Calculated properties

ωB97M-V//ωB97X-D3(BJ) run on ionizing collision of an electron with a free PbF₂ molecule producing PbF + F⁺ + 2e (remark: not checked against measurements) finished: thermodynamic threshold (T = 0 K) = 21.84 eV
B2GP-PLYP-D3(BJ)//ωB97X-D3(BJ) run on the gas-phase ion-pair formation e⁻ + GeHBr2 → GeHBr⁺ + Br⁻ + e⁻ (remark: not checked against measurements) finished: thermodynamic threshold (T = 0 K) = 7.94 eV
PBE0-D3(BJ)//ωB97X-D3(BJ) run on gas-phase dissociative ionization e⁻ + V(NEtMe)2 → V(NEtMe) + NEtMe⁺ (rearranged) + 2 e⁻ (remark: not checked against measurements) finished: thermodynamic threshold (T = 0 K) = 8.35 eV
CCSD(T)//ωB97X-D3(BJ) run on gas-phase dissociative ionization e⁻ + Zn(tBu) → Zn + tBu⁺ + 2 e⁻ (remark: not checked against measurements) finished: thermodynamic threshold (T = 0 K) = 7.24 eV
r²SCAN-D4//ωB97X-D3(BJ) run on electron-impact fragmentation of ZrF₂Cl gas into the cation ZrFCl⁺ and the atomic anion F⁻ (remark: not checked against measurements) finished: thermodynamic threshold (T = 0 K) = 10.80 eV
CCSD(T)//ωB97X-D3(BJ) run on gas-phase DI channel e⁻ + AuCl₂ → 2e⁻ + AuCl⁺ + Cl (remark: not checked against measurements) finished: thermodynamic threshold (T = 0 K) = 12.74 eV
B2GP-PLYP-D3(BJ)//ωB97X-D3(BJ) run on electron-impact dissociative attachment of SiHFBr gas forming SiHBr and F⁻ (remark: not checked against measurements) finished: thermodynamic threshold (T = 0 K) = 1.76 eV
PBE0-D3(BJ)//ωB97X-D3(BJ) run on gas-phase dissociative ionization e⁻ + Rh(Me-amd)2 → Rh(Me-amd) + Me-amd⁺ (rearranged) + 2 e⁻, Me-amd: N,N'-dimethylacetamidinato (remark: not checked against measurements; a ground state's spin is unsure) finished: thermodynamic threshold (T = 0 K) = 12.18 eV
B2GP-PLYP-D3(BJ)//ωB97X-D3(BJ) run on dissociative electron ionisation of isolated CF₃OCH₃ (products: CF₃O, CH₃⁺, 2 e⁻), parent molecule: methyl trifluoromethyl ether (remark: this method's mean absolute error is over its lab check's limit) finished: thermodynamic threshold (T = 0 K) = 13.82 eV
r²SCAN-D4//ωB97X-D3(BJ) run on dipolar dissociation (DD) channel e⁻ + Mo(PF₃)₃ → [PF₃]⁻ + [Mo(PF₃)₂]⁺ + e⁻ (gas phase) (remark: not checked against measurements; a ground state's spin is unsure) finished: thermodynamic threshold (T = 0 K) = 9.83 eV
PBE0-D3(BJ)//ωB97X-D3(BJ) run on gas-phase ion-pair formation e⁻ + Si(nPr)(OMe) → Si(OMe)⁺ + nPr⁻ + e⁻ (remark: not checked against measurements) finished: thermodynamic threshold (T = 0 K) = 9.39 eV
r²SCAN-D4//ωB97X-D3(BJ) run on gas-phase dissociative ionization e⁻ + Co(CO)(NO)(CNMe) → Co(NO)(CNMe)⁺ + CO + 2 e⁻, CNMe: methyl isocyanide (remark: not checked against measurements; a ground state's spin is unsure) finished: thermodynamic threshold (T = 0 K) = 8.39 eV